Simulation summary

Measurements on undoped PbSe (cubic, Fm-3m) find a band gap of 0.27 eV (300 K).
Task: estimate the hybrid DFT (HSE06) result for Si at the Pb position (Si_Pb) in clausthalite (PbSe) (12.5% Si).
Answer: calculated largest energy gap near the Fermi level 0.419 eV and calculated occupied-unoccupied gap 0.419 eV

Q: What does DFT (LDA) give for a neutral missing Cd atom (v_Cd) (next to 4 S and 2 Se) in ZnCd3S2Se2 [Amm2, No. 38] (32-atom cell) (remark: doubtful: the moment doesn't fit the electron count, so bands are partly filled on this k-mesh)?
A: The calculated largest energy gap near the Fermi level is 0.221 eV and the calculated occupied-unoccupied gap is 0.000 eV.

Q: What does hybrid DFT (HSE06) give for neutral He in an interstitial position (He_i) in Al2CO [I-42d, No. 122] (32-atom cell)?
A: The calculated largest energy gap near the Fermi level is 2.883 eV and the calculated occupied-unoccupied gap is 2.883 eV.

In experiments on InSb (ZnS type, F-43m), the band gap is 0.17 eV (298 K).
Task: estimate the HISS result for InSb [P3m1].
Answer: calculated largest energy gap near the Fermi level 0.840 eV and calculated occupied-unoccupied gap 0.840 eV

Task: estimate the hybrid DFT (HSE06) result for a neutral missing Cs atom (v_Cs) in NiPt2Cs2Se4 [Fmmm, No. 69] (36-atom cell).
Answer: calculated largest energy gap near the Fermi level 1.857 eV and calculated occupied-unoccupied gap 0.000 eV

Q: What does RS-DDH give for N at the P position (N_P) (next to 4 Ga) in Ga4In2P5As [R3, No. 146] (1 in 10)?
A: The calculated largest energy gap near the Fermi level is 0.541 eV and the calculated occupied-unoccupied gap is 0.541 eV.

Q: What does r²SCAN+rVV10 give for Bi at the Ge position (Bi_Ge) in VLi2GeO5 [P4/nmm, No. 129] (1 in 4)?
A: The calculated largest energy gap near the Fermi level is 1.378 eV and the calculated occupied-unoccupied gap is 0.000 eV.

Task: estimate the DFT-PBEsol result for As at the Se position (As_Se) (next to 4 Zn) in Zn3CdSe2Te2 [Pmm2, No. 25] (1 in 8).
Answer: calculated largest energy gap near the Fermi level 0.767 eV and calculated occupied-unoccupied gap 0.000 eV

Task: estimate the DFT (LDA) result for Al5PSb2As2 [P1, No. 1].
Answer: calculated largest energy gap near the Fermi level 0.805 eV and calculated occupied-unoccupied gap 0.805 eV

Task: estimate the DFT (r2SCAN) result for a neutral Cu-on-Pt antisite defect (Cu_Pt) in CuPtPS2 [Cmc2_1, No. 36] (30-atom cell).
Answer: calculated largest energy gap near the Fermi level 0.201 eV and calculated occupied-unoccupied gap 0.000 eV

Task: estimate the hybrid DFT (HSE06) result for Br at the Cl position (Br_Cl) in a sheet of TlOCl (1 in 8).
Answer: calculated largest energy gap near the Fermi level 2.233 eV and calculated occupied-unoccupied gap 2.233 eV

Q: What does evGW0@r²SCAN give for Cd at the Zn position (Cd_Zn) in Zn3BeS4 [P-43m, No. 215] (1 in 12)?
A: The calculated largest energy gap near the Fermi level is 4.120 eV and the calculated occupied-unoccupied gap is 4.120 eV.

Q: What does evGW0@r²SCAN give for YBa2B2O6Cl [P2_1/m, No. 11]?
A: The calculated largest energy gap near the Fermi level is 6.335 eV and the calculated occupied-unoccupied gap is 6.335 eV.

Task: estimate the PBEsol+U result for Bi substituting for Mg in MgY2Te4 [I41/amd] (1 in 4).
Answer: calculated largest energy gap near the Fermi level 0.670 eV and calculated occupied-unoccupied gap 0.000 eV

Task: estimate the hybrid DFT (HSE06) result for Hg at the Ga position (Hg_Ga) (site 1 of 3) in Al2Ga3In3P8 [Pm, No. 6] (1 in 6).
Answer: calculated largest energy gap near the Fermi level 1.508 eV and calculated occupied-unoccupied gap 0.000 eV

Task: estimate the B1WC result for Bi4Au3Gd3 [I-43d, No. 220].
Answer: calculated largest energy gap near the Fermi level 1.010 eV, calculated occupied-unoccupied gap 1.010 eV and largest local magnetic moment (spin contribution) 6.887 Bohr magnetons

Task: estimate the hybrid DFT (HSE06) result for Ga8N7P [Cm, No. 8].
Answer: calculated largest energy gap near the Fermi level 1.848 eV and calculated occupied-unoccupied gap 1.848 eV

Task: estimate the PBE0 result for Mg3BN3 [P63/mmc].
Answer: calculated largest energy gap near the Fermi level 3.305 eV and calculated occupied-unoccupied gap 3.305 eV

Q: What does hybrid DFT (HSE06) give for Au2K3RbP2 [Pm, No. 6]?
A: The calculated largest energy gap near the Fermi level is 1.481 eV and the calculated occupied-unoccupied gap is 1.481 eV.

Q: What does AM05 give for SrAu2SiSe4 [I222]?
A: The calculated largest energy gap near the Fermi level is 0.837 eV and the calculated occupied-unoccupied gap is 0.837 eV.

Q: What does hybrid DFT (HSE06) give for H at the O position (H_O) (site 1 of 5) in ScBaNaSi2O7 [P2_1/m, No. 11] (1 in 14)?
A: The calculated largest energy gap near the Fermi level is 3.265 eV, the calculated occupied-unoccupied gap is 2.253 eV, the M_tot per cell is 1 Bohr magnetons and the largest local magnetic moment (spin contribution) is 0.101 Bohr magnetons.

Task: estimate the hybrid DFT (HSE06) result for MnCl2Br2 [P-1].
Answer: calculated largest energy gap near the Fermi level 0.911 eV, calculated occupied-unoccupied gap 0.911 eV and largest local magnetic moment (spin contribution) 3.474 Bohr magnetons

Task: estimate the rSCAN result for neutral Li in an interstitial position (Li_i) in YF3 [P-3c1, No. 165] (24-atom cell).
Answer: calculated largest energy gap near the Fermi level 8.158 eV and calculated occupied-unoccupied gap 0.000 eV

Task: estimate the DD-r²SCANH result for Sc5In3N8 [R3m].
Answer: calculated largest energy gap near the Fermi level 1.894 eV and calculated occupied-unoccupied gap 1.894 eV